fluorinated β-Ga2O3(010), with 11.6 F per nm², ligand transfer F* + CCl4 → Cl* + CFCl3, which hands Cl to a top Ga atom (originally bonded to 3 F and 2 O), 1.37 nm² cell by HSE06-D3(BJ)//r²SCAN+rVV10 (remark: not checked against measurements; the ligand ends on another atom; the surface is metastable, as it has a lower form) -> reaction energy from the most strongly bound state found to the separated products 0.54 eV
CoH(PF<sub>3</sub>)<sub>4</sub>* dissociation into CoH(PF<sub>3</sub>)<sub>3</sub>* and PF<sub>3</sub>* on Co(0001) by RPBE//rev-vdW-DF2 (remark: this method puts whole depositions too far uphill) -> energy change of the surface reaction, each species adsorbed on its own -1.17 eV
Al(CH<sub>3</sub>)F(ads) → AlF(ads) + CH<sub>3</sub>(ads) on Al-terminated ZrAl3-type ZrAl<sub>3</sub>(110) by rev-vdW-DF2 (remark: this method puts whole depositions too far uphill) -> energy change of the surface reaction, each species adsorbed on its own 0.60 eV
a-Ta<sub>2</sub>O<sub>5</sub> surface, OH coverage 4.7 nm⁻², reaction O-H* + AlCl3 → O-AlCl2* + HCl (first ligand exchange), surface supercell of 1.27 nm² by r²SCAN+rVV10 (remark: not checked against measurements; one patch of a glass that a learned potential made) -> ΔE<sub>rxn</sub> from the separated reactants to the separated products -1.73 eV, ΔE<sub>rxn</sub> from the separated reactants to the separated products, at the most favourable site found -2.06 eV, reaction energy to the adsorbed product state, referenced to the separated reactants, before desorption -2.24 eV, E<sub>des</sub> of the gaseous product 0.51 eV
dissociation of Si(CH<sub>3</sub>)<sub>2</sub>(OC(CH<sub>3</sub>)(CHC(CH<sub>3</sub>)(O)))* into acac* and Si(CH<sub>3</sub>)<sub>2</sub>* on the Pt(111) surface, acac: acetylacetonate by r²SCAN+rVV10//rev-vdW-DF2 (remark: not checked against measurements) -> energy change of the surface reaction, each species adsorbed on its own 0.52 eV
the reaction cyclo[CCHCHCHCH]* + O* → cyclo[CCCHCHCH]* + OH* on Rh(100) by rev-vdW-DF2 (remark: not checked against measurements) -> energy change of the surface reaction, each species adsorbed on its own 0.07 eV
CH<sub>3</sub>OH* dissociation to CH<sub>3</sub>* + OH* on Ru(0001) with 0.6 p-cymene/nm² preadsorbed, 1.59 nm² cell, cymene: p-cymene by r²SCAN+rVV10//rev-vdW-DF2 (remark: not checked against measurements) -> energy change of the surface reaction, each species adsorbed on its own -0.99 eV
the reaction CH3NH2* → CH3* + NH2* on Si-terminated Mo5Si3(110) by rev-vdW-DF2 (remark: not checked against measurements) -> energy change of the surface reaction, each species adsorbed on its own -1.09 eV
the reaction SiH3Cl* → SiH2Cl* + H* on Si-terminated PtSi(011) (axes b < a < c) precovered with 6.3 Cl per nm², 1.58 nm² cell by r²SCAN+rVV10//rev-vdW-DF2 (remark: not checked against measurements; the surface itself rearranges) -> energy change of the surface reaction, each species adsorbed on its own -0.09 eV
hydroxylated HfO<sub>2</sub>(001) of the monoclinic phase, with 7.6 bridging OH groups per nm², reaction O-H* + O-SiH3* → (O)2SiH2* + H2 (later ligand exchange; following O-H* + SiH3(NiPr2) → O-SiH3* + HNiPr2; the grafted Si is bonded to one O of the surface), simulation cell of area 1.06 nm² by rev-vdW-DF2//r²SCAN+rVV10 (remark: not checked against measurements; may be largely strain) -> energy of reaction including desorption of the gaseous product 0.09 eV, reaction energy excluding product desorption 0.12 eV, desorption energy E<sub>des</sub> of the gaseous product -0.03 eV
Me-amd* → CH<sub>3</sub>NC(CH<sub>3</sub>)NCH<sub>2</sub>* + H* on Co/Si-terminated CoSi<sub>2</sub>(110), Me-amd: N,N'-dimethylacetamidinate by r²SCAN+rVV10//rev-vdW-DF2 (remark: not checked against measurements) -> energy change of the surface reaction, each species adsorbed on its own -0.31 eV
reaction SiCH3* + H* → CH4* + Si* on Si/Ti-terminated Ti5Si3(0001) by RPBE//rev-vdW-DF2 (remark: not checked against measurements; the program warned about an electronic state) -> energy change of the surface reaction, each species adsorbed on its own 1.09 eV
otherwise clean Ge(001)-2×1 with an in-plane strain of +1.5%, reaction SiH3* → SiH2* + H* (decomposition of an adsorbed fragment; the group's H moves to a surface Ge atom that is three or more bonds from its site, and its Si atom bonds to a surface Ge atom that is two bonds from its site) at the two atoms of one dimer (Ge-SiH3 and Ge-H), surface supercell of 2.64 nm² by rev-vdW-DF2//r²SCAN+rVV10 (remark: not checked against measurements) -> reaction energy for forming the product at the most favourable site found 0.00 eV
reaction BC* → B* + C* on Al/Co-terminated CoAl(110) by rev-vdW-DF2 (remark: not checked against measurements) -> energy change of the surface reaction, each species adsorbed on its own -0.75 eV
CH<sub>3</sub>CHCHC* → CH<sub>2</sub>CHCHC* + H* on the Al-terminated Ni<sub>2</sub>Al<sub>3</sub>(10-11) surface by optB88-vdW//rev-vdW-DF2 (remark: not checked against measurements) -> energy change of the surface reaction, each species adsorbed on its own -0.40 eV
amorphous GeSe, reaction Ge-Ge + HF → Ge-F + H-Ge of one molecule with one Ge-Ge bond, mean over 3 typical bonds by r²SCAN+rVV10 (remark: this method missed its lab check on reaction energies; a learned potential made the glass; many such bonds gave no path) -> net reaction energy E<sub>rxn</sub> (reference: molecule in vacuum and empty glass matrix, negative values favorable) 0.25 eV
the reaction TaI* → Ta* + I* on Si-terminated TaSi2(10-12) precovered with 15.7 Si per nm², 1.53 nm² cell by RPBE//rev-vdW-DF2 (remark: this method puts whole depositions too far uphill; the surface itself rearranges; the layer rearranges into a lower form than its reference; an adsorbed state may be short-lived; the layer is metastable) -> energy change of the surface reaction, each species adsorbed on its own 0.79 eV
2×1-reconstructed Si<sub>0.5</sub>Ge<sub>0.5</sub>(100) surface, one H per dimer atom, etch step H(g) → H (on its neighbour Si), with the surface's Ge-Si parted (the first reaction of H• near the Ge-Si back bond of (*Si)2(*SiH)GeH), near the site: one Si atom starts bonded to Si at 2.35, Ge at 2.38, Ge at 2.40, Ge at 2.41 Å, 1.22 nm² cell by RPBE//r²SCAN+rVV10 (remark: not checked against measurements; its electronic state is in doubt; one random arrangement of the alloy) -> reaction energy ΔE<sub>r</sub> from the isolated reactants to the product -1.11 eV
reaction Al(N(CH3)2)(hfac)* → Al(hfac)* + N(CH3)2* on Al/Cu-terminated η2-CuAl(001) (axes b < c < a), hfac: hexafluoroacetylacetonate by optB88-vdW//rev-vdW-DF2 (remark: this method puts whole depositions too far uphill) -> energy change of the surface reaction, each species adsorbed on its own 0.62 eV
a-SrTiO<sub>3</sub>, reaction Ti-O + NH3 → Ti-NH2 + H-O of one molecule with one Ti-O bond, mean of representative bonds, n = 3 by PBE0-D3(BJ) on r²SCAN+rVV10 geometries (remark: the same calculation in r2SCAN+rVV10 missed its lab check on reaction energies; a learned potential made the glass; the search is unsure in glasses with a metal; at some sites the attacked bond doesn't fully break) -> net reaction energy E<sub>rxn</sub> (reference: molecule in vacuum and empty glass matrix, negative values favorable) 1.10 eV
*C<sub>6</sub>H<sub>6</sub> + *O → *cyclo[CCHCHCHCHCH] + *OH on the (100) facet of Ir by RPBE//rev-vdW-DF2 (remark: not checked against measurements) -> energy change of the surface reaction, each species adsorbed on its own 0.64 eV
otherwise clean GaSb(110), reaction Al(CH3)2* → AlCH3* + CH3* (decomposition of an adsorbed fragment; the group's CH3 moves to a surface Ga atom that is bonded to its site, and its Al atom bonds to a surface Ga atom that is bonded to its site) at two bonded surface atoms (Ga-CH3 and Sb-Al(CH3)2), 1.58 nm² cell by r²SCAN+rVV10 (remark: not checked against measurements; the surface rearranged as it relaxed) -> reaction energy ΔE 0.45 eV, reaction energy for forming the product at the most favourable site found 0.32 eV
non-crystalline SiO<sub>2</sub> with free OH at an areal density of 1.4 nm⁻², etch step (*O)2SiF2 + HF(g) → (*O)SiF3 + *OH (HF breaking the Si-O back bond, with a neighbouring group of the surface as the proton's relay; once the site has reacted with 1 HF), Si center, neighbors before reaction F (1.58 Å), F (1.58 Å), O (1.59 Å) and O (1.61 Å), scission of the 1.61 Å bond, 1.45 nm² cell by r²SCAN+rVV10 (remark: not checked against measurements; one patch of a glass that a learned potential made; one site of one small amorphous model; other bonds change too; the surface is metastable, as it has a lower form) -> energy of the product state with respect to the non-interacting reactants -0.89 eV
H loss from SiH<sub>2</sub>I<sub>2</sub>* to give SiHI<sub>2</sub>* and H* on the Si-terminated (110) facet of Mo<sub>3</sub>Si already carrying 5.9 I adatoms per nm², A = 1.35 nm² by rev-vdW-DF2 (remark: not checked against measurements; the layer rearranges into a higher form than its reference, and a lower one may exist) -> energy change of the surface reaction, each species adsorbed on its own 0.57 eV